Calculated properties

Compound  Symmetry  System  Theory  Remark  Result
PbIBr  Pnma, no. 62  tellurium replacing iodine, in the growth environment that most promotes this defect  r²SCAN+rVV10 with HSE06 band edges  further charges may be stable  formation energy with the Fermi level at midgap 0.85 eV
BaRuRhGe2  I-4m2, no. 119  (101) facet, terminated by half a plane of Ba, with Rh beneath  r2SCAN  -  electron work function 2.55 eV
U3Ir3Sb4  I-43d, no. 220  neutral antimony-site vacancy, μ_Sb at the Sb-rich limit  r2SCAN  Another defect let the crystal relax to a form that is 4 meV per atom lower, so the crystal may be unstable, though in a metal so small a gain may come from the sampling of k-points  defect formation enthalpy ΔHf 2.34 eV
CaZn3O4  Cm, no. 8  oxygen-site vacancy, site at 0.31 0 0.29, multiplicity 2, Wyckoff letter a  HSE06  further charges may be stable  (+2/0) level relative to the valence band maximum 2.56 eV; (+2/0) level's depth below the conduction band minimum 0.46 eV
K3Na2SnP3  Cmce, no. 64  carbon replacing phosphorus, at (0, 0.2, 0.41), Wyckoff 8f  r²SCAN+rVV10 with HSE06 band edges  -  number of unpaired spins in charge state +2 1; number of unpaired spins in charge state +1 0.00; number of unpaired spins in charge state 0 1; number of unpaired spins in charge state -1 0.00
Ba2Pd5In4  Fmmm, no. 69  (010) facet, Ba2Pd-terminated, with 2 In beneath  r2SCAN  -  electron work function 2.50 eV
Bi2TeS2  R3m, no. 160  fluorine replacing sulfur, site at 0 0 0.83, multiplicity 3, Wyckoff letter a  r²SCAN+rVV10 with HSE06 band edges  -  (+1/0) level relative to the valence band maximum 1.15 eV; donor ionization energy (+1/0) 0.00 eV
MgCd4Te5  R3m  Te on Cd's site, site 3a at 0 0 0.4  r²SCAN+rVV10 with HSE06 band edges  further charges may be stable  zero-phonon line for hole capture in charge state -2 1.18 eV; reorganization energy for hole capture by the q = -2 defect 0.39 eV; avg. phonon energy (h⁺ capture at q = -2) 16 meV; lower bound on the electron–phonon coupling strength (Huang–Rhys S) for hole capture at defect charge -2 24.7; classical activation energy for non-radiative capture of a hole by the defect with charge -2 0.40 eV; vertical emission energy for radiative hole capture by the -2 state 0.79 eV
K2AgAs3Se6  P21/c  interstitial Se, in the growth that favours it most  r²SCAN+rVV10 with HSE06 band edges  further charges may be stable  formation energy with the Fermi level at midgap 1.02 eV
CuGaGeTe4  I-4, no. 82  (001) facet, terminated by half a plane of Te, with Ga beneath and, on the other side, terminated by half a plane of Te, with CuGe beneath  r²SCAN+rVV10  -  mean specific surface energy 0.72 J/m^2; mean direction-averaged surface stress (tensile positive) 0.3 N/m
monoclinic MnSO3·3H2O  -  (010) facet, terminated by O (out of O2H), with H, H, OH (out of O2H) and S beneath, from the bulk band edges  r²SCAN+U+rVV10  -  ionization potential (IP) 6.14 eV
GdTa3O9  C2/m  (001) surface, ending in Gd over 2 O, from the bulk band edges  r2SCAN  -  CBM depth below vacuum 2.97 eV
cubic ScB12  -  Te at infinite dilution  r2SCAN  it replaces Sc  ΔH_soln (at solute saturation) 5.94 eV; ΔV 6.8 Å³ per solute atom
KCuUS3  Cmcm, no. 63  (011) facet, Cu-terminated, with 2 S beneath  r2SCAN  -  calculated forbidden gap width at the crystal surface 0.00 eV
Ni3Se4O10Cl2  C2/m, no. 12  (11-1) facet, Cl-terminated, with Ni beneath, from the bulk band edges  HSE06  -  CBM depth below vacuum 2.92 eV
MgRh2SnO6  R3, no. 146  (10-11) facet, terminated by half a plane of O, with Rh, O, O and Sn beneath, from the bulk band edges  HSE06  -  CBM depth below vacuum 3.60 eV